crystal  space group  system  theory  remark  result
antiparallel SnS₂ bilayer at the midpoint of the sliding path from AbC AcB to AbC BaC  -  vertical pressure Pz = 2 GPa, site labels in bottom-up order, uppercase anions  r2SCAN+rVV10  not checked against measurements  energy (enthalpy) relative to AbC AcB stacking 34.31 meV per unit cell; interlayer spacing between the facing atomic planes 2.910 Å
α-Al₂O₃(0001) slab with a fluorinated surface holding 10.2 F per nm²  -  reaction Al* + 3 F* + 2 HCl(g) → Al vacancy + AlFCl2(g) + 2 HF(g) at a top Al atom (originally bonded to 3 F and 3 O), after surface restructuring, in a cell of 1.37 nm²  rev-vdW-DF2//r2SCAN+rVV10  r2SCAN+rVV10 missed its lab check on which materials etch; the starting site has a lower form; the surface has many rebuilt forms, and lower ones may exist  overall reaction energy per atom removed 4.50 eV
Si(111) with every top Si atom bearing a single F  -  etch step ClF3(g) → ClF (near the surface, with no covalent bond to it) + 2 F (together on the site's own Si), with the surface's Si-Si (the named bond) parted (the first reaction of ClF3 near the Si-Si back bond of (*Si)3SiF), cell area 1.15 nm²  HSE06-D3(BJ)//r2SCAN+rVV10  not checked against measurements  adsorption energy before reaction (negative if bound) -0.15 eV
elementary step *SiI₂N(C(CH₃)(NCH(CH₃)₂))(CH(CH₃)₂) → *iPr-amd + *SiI₂ on CoSi(100) (Co/Si-terminated)  -  iPr-amd: N,N'-diisopropylacetamidinate  harmonic transition-state theory on rev-vdW-DF2  this method missed its lab check on barriers; the barrier may be too low, as DFT didn't follow the whole path  log10 of the forward rate constant in s⁻¹ (200 °C) 9.6; log10 of the forward rate constant in s⁻¹ (300 °C) 10.2; log10 of the forward rate constant in s⁻¹ (400 °C) 10.7; log10 of the backward rate constant in s⁻¹ (300 °C, per site at unit coverages) -1.1
gas-phase reaction Mg(acac)2(NH3) → Mg(acac)2 + NH3  -  acac: acetylacetonato  PBE0-D3(BJ)  not checked against measurements  bond dissociation enthalpy at 298 K 49.7 kJ/mol; reaction entropy at 298 K and 1 bar 110 J/(mol K)
wurtzite AlN with Y on 25% of the cation sites, with the dopants confined to every second basal plane  -  stress-free, Al36Y12N48 cell  r2SCAN  -  static permittivity perpendicular to c (at fixed strain) 10.22; static permittivity along c (at fixed strain) 10.54
amorphous InGaZnO4 of low density (4.75 g/cm³)  -  In atom (with a share of the trapped electrons; neighbours O at 2.21, 2.21, 2.24 and 2.29 Å; nearest metal In at 3.14 Å; 1.76 Å from the defect) at an O vacancy (charge 0; the missing O was bonded to 3 In; nearest metals In at 1.8 Å, In at 1.9 Å, In at 2.3 Å, Ga at 3.2 Å and Zn at 3.6 Å)  HSE06 ΔSCF on r2SCAN geometries  not checked against measurements; a learned potential made the glass  core-level In 3d binding-energy shift (relative to its element's mean in the defect-free film) -0.27 eV
isolated Br⁰–Pt⁰ atom pair  -  lowest state found, referenced to the free atoms  scalar-relativistic r2SCAN  not checked against measurements; lacks spin-orbit coupling, which matters here  interaction energy (1.1 Å apart) 135.7 eV; interaction energy (1.2 Å apart) 83.84 eV; interaction energy (1.3 Å apart) 51.52 eV; interaction energy (1.4 Å apart) 31.03 eV; interaction energy (1.5 Å apart) 17.90 eV; interaction energy (1.6 Å apart) 9.468 eV
amorphous In-Ga-Zn oxide (In:Ga:Zn = 2:1:2)  -  In atom (bonded to 6 O; to 5 O without the defect; 3.41 Å from the defect) at interstitial H (charge +1; as a hydroxyl; nearest metals Ga at 2.3 Å, Ga at 2.5 Å, Zn at 2.7 Å, Ga at 3.3 Å and In at 3.3 Å)  LAK on r2SCAN geometries  such values missed their lab check, which had only other elements; a learned potential made the glass; includes a lasting rearrangement of the glass  quadrupole coupling C_Q of ¹¹⁵In -241 MHz
elementary step Al(C₂H₅)₃* + IrF₆* → Al(C₂H₅)₃F* + IrF₅* on Al/Ir-terminated IrAl(110)  -  -  harmonic transition-state theory on RPBE//rev-vdW-DF2  a bond is so stretched that an adsorbate may be little more than its pieces; the surface itself rearranges; the barrier may be far too high, as the path may not begin at the reactant's lowest pose; only an estimate, as no saddle converged  log10 of the forward rate constant in s⁻¹ (200 °C, per site at unit coverages) 4.9; log10 of the forward rate constant in s⁻¹ (300 °C, per site at unit coverages) 6.1; log10 of the forward rate constant in s⁻¹ (400 °C, per site at unit coverages) 6.9
scandium monogermanide  Cmcm, no. 63  -  r2SCAN  not checked against measurements  Fermi surface area summed over both spins 19.3 Å⁻²; mean Fermi velocity 5.14 ×10⁵ m/s; density of states at the Fermi level 0.470 states/(eV atom)
the aqueous cleavage of the Si-O bond of Si(OH)F2-OSiH3 (a cluster model of SiO2) by HF2⁻  -  6 further explicit waters, etchant at 1 mol/L, associative path  ωB97M-V/SMD//B3LYP-D4  this method missed its lab check  electronic energy of the reactant complex relative to the separated reactants -37.9 kJ/mol; electronic energy of the first transition state relative to the separated reactants (Si-F forms) -27.6 kJ/mol; electronic energy of the first intermediate relative to the separated reactants (adduct) -63.5 kJ/mol; electronic energy of the second transition state relative to the separated reactants (Si-F forms and H transfer) -29.8 kJ/mol; electronic energy of the second intermediate relative to the separated reactants (adduct) -67.9 kJ/mol; electronic energy of the third transition state relative to the separated reactants (H transfer) -66.9 kJ/mol
gas-phase reaction InCl2(NHtBu) → InCl2(NH2) + Me2C=CH2  -  -  CCSD(T)//PBE0-D3(BJ)  not checked against measurements  reaction enthalpy at 298 K 67.9 kJ/mol
reaction Ru(CH3)Cp(CO)2* + O* → Ru(CH2)Cp(CO)2* + OH* on Ru(0001)  -  -  harmonic transition-state theory on RPBE//rev-vdW-DF2  -  log10 of the forward rate constant in s⁻¹ (200 °C, per site at unit coverages) -0.8; log10 of the forward rate constant in s⁻¹ (300 °C, per site at unit coverages) 1.5; log10 of the forward rate constant in s⁻¹ (400 °C, per site at unit coverages) 3.2; log10 of the backward rate constant in s⁻¹ (300 °C, per site at unit coverages) 1.9
low-k organosilicate glass (SiCOH) with a 2:3 CH3:Si ratio (Si₂₇C₁₈O₄₅H₅₄ supercell)  -  reaction Si-CH3 + CH3OH → Si-OCH3 + CH4 of one molecule with one Si-CH3 bond, at one 1.84 Å bond picked for a low transition state and for a low product, with the attacked Si bonded to 3 O and 1 C, and the leaving C to 3 H and 1 Si at angles of 109°, 112° and 112° to the bond  PBE0-D3(BJ) on r2SCAN+rVV10 geometries  the same calculation in r2SCAN+rVV10 missed its lab check on reaction energies; the glass is a bond-switching model  reaction energy (from the free gas and the empty glass, with the by-product removed to the gas, negative if favourable) -1.31 eV
dissociation of SiFClBr into SiClBr and F in the gas phase  -  -  ωB97M-V//ωB97X-D3(BJ)  not checked against measurements  bond dissociation energy at 0 K 4.49 eV
anatase (titania)  -  complex formed by a nitrogen substitutional on oxygen and a nitrogen substitutional on oxygen, defect charge of +2  r2SCAN  -  Bader charge of O (mean over 2 atoms 4.9 Å from the defect's centre) -1.12 e
Mo at the Ru(0001)/β-Si₃N₄(0001) coincidence interface  -  1.58 nm² of interface per solute atom, surface cell ratio 25:3, relative rotation 30°, residual Si₃N₄ strain 2.6% / 2.6%  PBEsol  the same calculation in r2SCAN missed its lab check; an idealized interface, with no sites tried inside the Si3N4  Rice-Wang change in the work of separation per solute atom (negative if embrittling) (solute on the Ru fracture surface) 0.11 eV
SiMe3(NMe2) adsorbed on α-quartz SiO2(0001) with 9.7 geminal silanols per nm²  -  adsorbed without dissociation, 0.70/nm²  r2SCAN+rVV10  -  deformation energy of the surface 0.56 eV; deformation energy of the adsorbate 0.06 eV; interaction energy of the deformed adsorbate and surface -1.43 eV; nonlocal dispersion term of the adsorption energy -0.35 eV
hydroxylated bixbyite In2O3(111), with 3.4 bridging OH per nm², after replacing 3.4 OH per nm² by Cl  -  removal of one surface atom as InCl3(g), 1.78 nm² cell  r2SCAN+rVV10  not checked against measurements; an upper bound  removal energy (at the easiest site found, with any ligands taken from the surface) 6.50 eV
gas-phase reaction Ru(acac)3 → Ru(CH3C(O)CHCO)(acac)2 + CH3  -  acac: acetylacetonate  optB88-vdW//PBE0-D3(BJ)  not checked against measurements  reaction enthalpy at 298 K 235.0 kJ/mol
gas-phase dissociative electron attachment e⁻ + Zn(SiMe3)2 → Zn(SiMe3)⁻ + SiMe3  -  -  B2GP-PLYP-D3(BJ)//ωB97X-D3(BJ)  not checked against measurements  thermochemical threshold energy at 0 K 1.88 eV
β-Mn-type Mo₃Al₂C  -  r2SCAN-optimized geometry  PBEsol + Boltzmann transport with a constant mean free path  the same calculation in r2SCAN missed its lab check  apparent carrier density from the size of the mean Hall coefficient at 295 K 0.867 ×10²² cm⁻³; Hall mobility at 295 K per nm of mean free path 3.07 cm²/(V s)
Li₂CuSn₂  I4₁/amd, no. 141  r2SCAN-optimized geometry  r2SCAN + SOC  -  mean Fermi velocity 8.64 ×10⁵ m/s